We ran r2SCAN+D4+SOC on AgZnInTe2Se in P1 (remark: doubtful: it includes the strain energy of another functional's geometry) and found that its energy relative to the composition-weighted average of AgZnInTe3 and AgZnInSe3 in their Cm forms is 6.480 meV per atom.